Computed values

crystal; space group; system; functional; remark; result
fluorite cadmium(II) fluoride; #225; -1.5% uniaxial deformation along [111]; rev-vdW-DF2; -; "energy relative to the unstrained cell 0.738 meV/atom; uniaxial stress, positive in tension -0.912 GPa"
ordered NbOI0.5Br1.5; #1; +1% uniaxial deformation along [010]; r2SCAN+D3(BJ); without LO-TO splitting; highest zone-center phonon 495 cm⁻¹
Hf2ZrSSe5; #8; biaxial ε_∥ = -1%, (001) plane; MACE-MPA-0+D3(BJ) (machine-learned potential); -; lowest optical phonon at the zone centre (negative if imaginary) 53.61 cm⁻¹
β-titanium tribromide; -; under 2 GPa; LDA; -; magnetic moment 0.00 μB per atom